Rh$_5$Mn [Cmmm] by r2SCAN => net magnetic moment μ 0.33 μB per atom
CuCrO$_2$ (cuprous chromite) [C2/m] by r2SCAN+U => net magnetic moment μ 0.00 μB per atom
USn3 [Pm-3m] by r2SCAN => net magnetic moment μ 0.00 μB per atom
CoMgSc$_2$ [P4/mmm] by r2SCAN => net magnetic moment μ 0.26 μB per atom
TiTa14W [Cmmm] by r2SCAN => net magnetic moment μ 0.02 μB per atom
MnCuCl$_5$ [C2/c] by r2SCAN+U+rVV10 => net magnetic moment μ 0.43 μB per atom
URb$_2$Cl$_4$F$_2$ [C2/m] by r2SCAN+U => net magnetic moment μ 0.22 μB per atom
Cr$_2$GeN [Cmcm] by r2SCAN => net magnetic moment μ 0.00 μB per atom
SnInFe$_3$S$_2$ [R-3m] by r2SCAN => net magnetic moment μ 1.00 μB per atom
Tl3CeSe3 [P21/m] by r2SCAN+rVV10 => net magnetic moment μ 0.00 μB per atom
CrCu$_2$Na$_2$Te$_4$ [C2/m] by r2SCAN => net magnetic moment μ 0.00 μB per atom
LiTlCuF6 [P-31c] by r2SCAN => net magnetic moment μ 0.00 μB per atom
Gd$_2$H$_4$Te [R-3m] by r2SCAN => net magnetic moment μ 0.00 μB per atom
Mn$_2$Rb$_3$I$_8$ [R-3m] by r2SCAN+U+rVV10 => net magnetic moment μ 0.69 μB per atom
Cs4MnSb2Br12 [R-3m] by r2SCAN+U+rVV10 => net magnetic moment μ 0.00 μB per atom
Na2YOsO6 [P21/c] by r2SCAN => net magnetic moment μ 0.00 μB per atom
Li4MnNbW2O12 [P1] by r2SCAN+U => net magnetic moment μ 0.00 μB per atom
CuSr$_2$AtO$_6$ [C2/m] by r2SCAN => net magnetic moment μ 0.00 μB per atom
Al$_3$Co$_5$ [Cmmm] by r2SCAN => net magnetic moment μ 0.75 μB per atom
Ni$_8$La$_2$As [Amm2] by r2SCAN => net magnetic moment μ 0.00 μB per atom
IrSrTeO$_6$ [P312] by r2SCAN => net magnetic moment μ 0.00 μB per atom
Co$_2$Mg$_3$O$_7$ [Cmc2$_1$] by r2SCAN+U => net magnetic moment μ 0.17 μB per atom
TiCoRbSe$_3$ [P2$_1$/m] by r2SCAN => net magnetic moment μ 0.00 μB per atom
Ga$_2$Ni$_9$Ta [P4/mmm] by r2SCAN => net magnetic moment μ 0.07 μB per atom